{"compound": "low cristobalite (silicon dioxide)", "method": "BKS (force field)", "ΔE relative to P3121 [meV atom⁻¹]": 56.81}